Simulation summary

1. tetragonal indium monobismuthide (InBi) (#129): DFT-r2SCAN (remark: doubtful: it relaxed to a cell whose proportions differ from the given one's by over 8%) density of states within about 0.4 eV of the Fermi level 0.295 states/eV per atom
2. orthorhombic In₂SSe (#44), 2D form, 2L: r2SCAN+D3(BJ) ionization energy 6.12 eV
3. Fe3O4 (Cmcm), As substituting for O (site 2 of 3), 1 in 24: DFT-r2SCAN (remark: doubtful: the cells may differ in a second way, such as a distortion that only some of them made, so their differences needn't come from the stated change) density of states within about 0.4 eV of the Fermi level 0.358 states/eV per atom, spin polarisation near the Fermi level 11.18 %, net spin moment of the cell 2.208 μB
4. orthorhombic Al₈MoTaTi₂ (#25), Al-site Hg (HgAl) (site 3 of 8), 1 out of 16: DFT-PBEsol substitution energy 1.08 eV
5. orthorhombic AlAs₂Ga₂P (#44): DFT-PBEsol (remark: doubtful) static permittivity 13.3
6. tetragonal GeSe₅Sn₄ (#79): DFT-PBEsol shear modulus (Hill average) 23.96 GPa, Young's modulus (Hill average) 62.02 GPa, elastic constant C11 127.6 GPa, elastic constant C12 26.23 GPa, elastic constant C13 7.59 GPa, elastic constant C33 117.1 GPa
7. monoclinic Ag₄Zn (#12), (100) slab, film thickness 9.5 Å: MACE-MPA-0 (machine-learned potential) surface energy 0.89 J/m2
8. Ca4PbTe5 (I4/mmm), (110) surface, 9.5 Å film: DFT-HSE06 theoretical smallest direct gap 1.748 eV
9. BaTiNiAs2 (I-4m2), (100) surface, 8.0 Å film: DFT-r2SCAN theoretical band gap 0.00 eV
10. chalcopyrite BCuSe₂, B-site Ga (GaB), 1 out of 8: DD-RSH-CAM theoretical widest gap near the Fermi level 2.735 eV, theoretical gap between filled and empty levels 2.735 eV
11. NbW7 (P4/mmm), Ti substituting for W (site 4 of 4), 1 in 28: DFT-HSE06 density of states within about 0.4 eV of the Fermi level 0.321 states/eV per atom
12. 2H-gallium(III) phosphide, (112̄0) slab, film thickness 3.8 Å: DFT-r2SCAN electron affinity 3.77 eV; vs expt.: GaP (cubic, F-43m): electron affinity 3.8 eV